DFT results

When an O interstitial paired with Zr incorporated on the Si sublattice in alpha-quartz silica (space group P3221) (total spin moment of 1 μB in the +1 charge state and 0 μB in the 0 charge state) is calculated with DD-r2SCAN (remark: it has rearranged away from the named sites; one vibration describes it poorly; such values missed their lab check), the Huang–Rhys factor in charge state +1, starting from the geometry of charge state 0 is 74, the effective phonon frequency ħΩ for charge state +1 in the +1/0 configuration coordinate diagram is 25 meV, the Huang–Rhys factor in charge state 0, starting from the geometry of charge state +1 is 110, the effective phonon frequency ħΩ for charge state 0 in the +1/0 configuration coordinate diagram is 27 meV, the free-to-bound emission linewidth at 0 K (electron capture in charge state +1) is 0.51 eV and the 0 K emission peak width (FWHM) for capture of a VBM hole by the 0 charge state is 0.55 eV.